Simulation summary

Q: What does r²SCAN give for Mn$_3$C$_2$ (R$\bar{3}$c)?
A: The L* is 78, the a* coordinate in CIELAB color space is 0.00, the b* value is 2 and the chroma C* is 2.